Computed values

| formula | symmetry | system | theory | result |
|---|---|---|---|---|
| rhombohedral aluminium orthoborate | No. 167 | temperature: 300, grain: 20, mass of: Al, mass: 103.0 | Boltzmann equation in PET-MAD, on a structure that the potential relaxed and DFT didn't, with Al's mass set to 103 | share of the lattice thermal conductivity that is tunnelling between modes at 300 K by the Boltzmann equation in a learned potential, with one element's mass changed 2 %; share of the heat-carrying phonons' scattering that is by four-phonon collisions at 300 K by the Boltzmann equation in a learned potential, with one element's mass changed 3 %; free path beyond which half of the heat is carried at 300 K by the Boltzmann equation in a learned potential, with one element's mass changed 56.1 nm; mean lattice thermal conductivity in grains of 20 nm at 300 K by the Boltzmann equation in a learned potential, with one element's mass changed 7.33 W/(m K) |
| CaZn2N2 | P-3m1 | temperature: 300, mass of: Ca, mass: 173.0 | Boltzmann equation in PET-MAD, on a structure that the potential relaxed and DFT didn't, with Ca's mass set to 173 | share of the lattice thermal conductivity that is tunnelling between modes at 300 K by the Boltzmann equation in a learned potential, with one element's mass changed 2 %; share of the heat-carrying phonons' scattering that is by four-phonon collisions at 300 K by the Boltzmann equation in a learned potential, with one element's mass changed 7 %; free path beyond which half of the heat is carried at 300 K by the Boltzmann equation in a learned potential, with one element's mass changed 53.6 nm |